DFT results

LAK on r2SCAN geometries run on In2O3 (Ia-3) with Ce on 3.12% of the In sites (9.5×10²⁰ cm⁻³), periodic array of neutral dopants, site beside 6 O, at the undoped r2SCAN lattice, site symmetry 2, no spin-orbit coupling (remark: the same calculation in HSE06 missed its lab check; another form is close in energy, and other methods may prefer it; dopant states pin the Fermi level, so the carrier count is an estimate) finished: calculated doping-induced band gap change between the host-like band edges = 0.144 eV
harmonic transition-state theory on r2SCAN+rVV10//rev-vdW-DF2 run on bond scission in Mo(C₆H₆)₂* to give Mo(C₆H₆)* and C₆H₆* on Mo(321) with a pre-existing CO adlayer of density 6.6 nm⁻², slab cell with a surface area of 1.67 nm² (remark: the same calculation in rev-vdW-DF2 missed its lab check on clean surfaces' barriers; a bond is so stretched that an adsorbate may be little more than its pieces; the saddle has no imaginary mode on a rigid slab; a lower path may have been missed; may be too fast, as any rise to the separated fragments isn't counted) finished: log10(kf/s⁻¹) at 200 °C = 6.5, log10(kf/s⁻¹) at 300 °C = 7.6, log10(kf/s⁻¹) at 400 °C = 8.4
r2SCAN meta-GGA run on a-In-Zn-O (cation ratio In:Zn = 1:3), O atom (bonded to 3 In and 1 Zn; 2.92 Å from the defect) at an O vacancy (charge 0; the missing O was bonded to 4 Zn; nearest metals Zn at 1.2 Å, Zn at 1.5 Å, Zn at 2.6 Å, Zn at 3.0 Å and Zn at 3.0 Å) (remark: such values missed their lab check; a learned potential made the glass; it may ionize in a larger cell; includes a lasting rearrangement of the glass) finished: ¹⁷O NMR quadrupolar coupling parameter C_Q = 3.23 MHz, η (EFG) = 0.24
HSE06 hybrid DFT run on O_i near the SiO₂/4H-SiC interface, polar (0001) and (000-1) faces, 4H-SiC (000-1) C-face/SiO₂, interface 2, 4.9 Å into the 4H-SiC, charge +2 bonded to 1 C and 2 Si, charge -2 bonded to 3 Si (remark: one site in one model) finished: integrated spin density in charge state -2 = 0.00 μB, nearest-neighbour distance of the O atom (O–Si), q = -2 = 1.710 Å, IAO partial charge on O (charge state -2) = -0.97 e
r2SCAN-D4/SMD//B3LYP-D4 run on rupture of the Hf-O bond in Hf(OH)₃-OTi(OH)₃, a doped or mixed HfO₂ cluster model, by HCl (aq), microsolvated by 3 additional H2O, c(preassociated etchant) = 1 mol/L, entering ligand first adds to the metal center (remark: this method missed its lab check; includes the metal's uptake of water; the metal may hold too few waters; forms with a further bridge, which can be much lower, were left out) finished: relative Gibbs energy of TS1 (Hf-Cl formation, 25 °C, separated reactants taken as zero) = -32.4 kJ/mol, ΔG of the first intermediate (bond unbroken, new non-aqua ligand on the metal) vs. separated reactants at 25 °C = -62.2 kJ/mol, relative Gibbs energy of TS2 (2 H transfers, 25 °C, separated reactants = 0) = -24.8 kJ/mol, G(INT2) − G(separated reactants) at 25 °C (bond intact, new non-aqua ligand on the metal) = -31.6 kJ/mol, Gibbs free energy of TS3 (Hf-O bond cleavage) relative to the separated reactants at 25 °C = -17.1 kJ/mol
harmonic transition-state theory on rev-vdW-DF2 run on the reaction Ir(EtCp)(chd)* → Ir(chd)* + (EtCp)* on Ir(211) precovered with 7.7 NH per nm², 1.82 nm² cell, chd: 1,3-cyclohexadiene (remark: this method missed its lab check on clean surfaces' barriers; an adsorbate's ring lies on the surface, and has nearly left its metal; may be too fast, as any rise to the separated fragments isn't counted) finished: log10(kf/s⁻¹) at 200 °C = 9.5, log10(kf/s⁻¹) at 300 °C = 10.2, log10(kf/s⁻¹) at 400 °C = 10.7
r2SCAN+rVV10 run on clean Si(001)-2×1 with a lateral cell of four dimers, neutral Al atom on Si's site, in-plane supercell area 1.18 nm² (remark: includes a rearrangement of the surface) finished: mean distance from Al in the second atomic layer to its bonded host neighbours = 2.48 Å
DD-PBE0 on HSE06 geometries run on 3C-silicon carbide, Sc_{Si} defect, 3C polytype, charge 0, spin 1/2, about C3v symmetry, nucleus: Si with 4 C at 1.88 to 1.89 Å, 3.3 Å from the atom with the most spin, mean of 3 alike (remark: the isotropic part lacks core polarization) finished: ²⁹Si isotropic hyperfine coupling constant = 2.63 MHz, silicon-29 dipolar hyperfine coupling constant (A∥ − A_iso)/2 = -0.31 MHz
HSE06-D3(BJ)//r2SCAN+rVV10 run on F-Ge(111) surface with each top Ge atom singly terminated, etch step (*Ge)2GeF2 + H(g) → (*Ge)GeHF2 + *Ge• (H• breaking the Ge-Ge back bond; once the site has reacted with 1 F2), A_cell = 1.25 nm² (remark: an adsorbed atom starts beneath the surface; its k-points omit Γ, so the gap may be too wide) finished: calculated thin-slab energy gap before the reaction step, taking surface states into account = 1.84 eV, slab HOMO energy vs. vacuum before the reaction step = -7.89 eV, vacuum-referenced lowest unoccupied eigenvalue of the slab prior to the step = -6.05 eV, calculated band gap of the thin slab with adsorbed products, including surface states = 1.01 eV
HSE06 hybrid DFT run on monoclinic ZrO2 (P21/c), Hf on Zr's site next to interstitial O, charge -1, spin 1/2, about C1 symmetry, nucleus: Zr with 8 O at 2.06 to 2.37 Å, 2.35 Å from the atom with the most spin (remark: this charge is never the stable one; the isotropic part is numerically unsure by about 3 MHz; the isotropic part lacks core polarization) finished: isotropic component of the ⁹¹Zr hyperfine tensor = 4.31 MHz
HSE06 hybrid DFT run on amorphous InGaZnO₄ capped with amorphous Al₂O₃, O atom (bonded to 3 Al at 1.75 to 1.84 Å; 3.0 Å from the defect's centre; 2.8 Å into the amorphous Al2O3 from the interface) at an O vacancy with 2 N in place of 2 O beside it (charge +6; 0.1 Å into the amorphous Al2O3 from the interface) in a stack (remark: one small model of the interface; includes a wider rearrangement of the stack; an unsure alignment; atoms move off their sites) finished: q_O (IAO, ground state) = -0.88 e
r2SCAN on HSE06 geometries run on zinc-blende gallium phosphide, (Te_{P}–Hᵢ) defect complex, charge +1, spin 1/2, about Cs symmetry, nucleus: Te with 4 Ga at 2.62 to 2.66 Å and 1 H at 2.64 Å, part of the defect, 5.98 Å from the atom with the most spin (remark: this charge is never the stable one; the isotropic part lacks core polarization; in a test radical the isotropic part was over 25% off the all-electron value) finished: isotropic hyperfine constant a_iso of tellurium-125 = -3.85 MHz, anisotropic ¹²⁵Te hyperfine constant b (A∥ = a + 2b) = -6.50 MHz
r2SCAN + one-dimensional multiphonon theory with HSE06 coupling run on sphalerite (zinc sulfide), Ti_{Zn} defect, μ_tot(q = +2) = 0 μB, μ_tot(q = +1) = 1 μB (remark: other routes probably dominate; such values missed their lab check badly, and real capture can be far faster) finished: σp (direct multiphonon, 300 K, q = +1) = 2.1e-22 cm²
HSE06 hybrid DFT run on wurtzite aluminum nitride, (Ge_{Al}–Li_{Al}) defect complex, charge +1, spin 1, about C1 symmetry, nucleus: N with 3 Al at 1.89 to 1.92 Å and 1 Li at 2.17 Å, with the most spin (remark: the ground state is unsure) finished: isotropic hyperfine parameter A_iso of ¹⁴N = 9.81 MHz, ¹⁴N anisotropic hyperfine constant b (A∥ = a + 2b) = 17.8 MHz, CQ(¹⁴N) = 5.77 MHz, quadrupole asymmetry parameter = 0.04, net unpaired spin inside the atomic Voronoi polyhedron = 0.767 electrons, s-orbital spin population in the atom's PAW sphere = 0.017 electrons
PBEsol ΔSCF on r2SCAN+rVV10 geometries run on clean NiSi(010) surface (indexed in Pnma with b as the shortest axis), C atom (bonded to 3 H and N; C-N 1.48 Å; one of 2 alike) of intact adsorbed Ta(NMe2)5, areal coverage of 0.44 per square nanometer (remark: its lab check passed, but had no case like this; the thin slab distorts; the surface is metastable, as it has a lower form; at best metastable, as a reacted form is lower) finished: C 1s binding energy (referenced to the Fermi level, calibrated to one measured line) = 285.52 eV
ωB97X-D3(BJ) run on the reactant complex of the gas-phase protolysis Mo(N(CH3)2)4 + HCOOH → Mo(N(CH3)2)3(HCOO) + HN(CH3)2, singlet finished: H–N distance (bond formed in the reaction) = 1.66 Å, Mayer bond order of the new H–N bond made by the reaction = 0.14